First-principles data

Compound	Space group	Functional	Result
CoGeOS	P2₁/m	r²SCAN+rVV10	magnetic moment 0.00 μB per atom
Cs₄Mg₂PbSn	Amm2	r²SCAN	effective electron mass in the a direction 0.27 m_0; b-axis electron effective mass 0.32 m_0; conduction-band effective mass along c 0.36 m_0